* Zr substituting for Ti at the C54-TiSi<sub>2</sub>(311)/Si(111) interface, areal density 1.3 × 10¹⁴ cm⁻²: HSE06 (remark: the contact is strongly strained; an idealized interface; the same calculation in r2SCAN failed its lab check) relative energy of an impurity replacing Ti in the first atomic layer of C54 TiSi<sub>2</sub>, with respect to the main interface site -0.01 eV, relative substitution energy, Ti site, C54-TiSi<sub>2</sub> bulk, vs. main interface site 0.19 eV
* junction between Si<sub>0.8125</sub>Ge<sub>0.15625</sub>Sn<sub>0.03125</sub> and SiGe (Ge content 50%), coherently strained to (001)-oriented Si<sub>0.75</sub>Ge<sub>0.25</sub>: HSE06 with spin–orbit coupling conduction band offset of the second layer with respect to the first layer 0.141 eV, valence band offset of the first layer with respect to the second layer -0.219 eV, calculated E<sub>g</sub>(first layer) 0.980 eV, calculated E<sub>g</sub>(second layer) 0.902 eV
* 3C-SiC (110) contacted by ScAu: r2SCAN with HSE06 band edges (remark: this method failed its lab check) electron injection barrier 0.74 eV, hole injection barrier 1.48 eV
* P in place of Ge at the interface of Y3Ge5(0001) on Ge(111), 1.2×10¹⁴ per cm²: HSE06 (remark: an idealized interface; the same calculation in r2SCAN failed its lab check) interfacial segregation energy (Ge bulk reference) -0.60 eV, bulk-to-interface segregation energy ΔE<sub>seg</sub> (Y<sub>3</sub>Ge<sub>5</sub> bulk reference) 0.48 eV, energy to move the dopant from the germanium interior to the Y<sub>3</sub>Ge<sub>5</sub> interior -1.09 eV
* Fm-3m VN(100) on P-3m1 Ge2Sb2Te5(0001): r2SCAN+rVV10 shortest interfacial contact distance 3.09 Å, dipole potential step across the interface -0.52 eV
* Ir2P on 4H-SiC(0001): r2SCAN with HSE06 band edges (remark: this method failed its lab check) electron injection barrier 1.92 eV, hole injection barrier 1.22 eV
* interface between yttrium (0001) and yttrium oxyfluoride (0001): r2SCAN+rVV10 interfacial separation 2.26 Å
* hexagonal SrAg<sub>5</sub> (10-10)/orthorhombic As<sub>2</sub>SO<sub>6</sub> (001) interface: r2SCAN+rVV10 (remark: this method failed a lab check: work of separation) work of separation 1.11 J/m2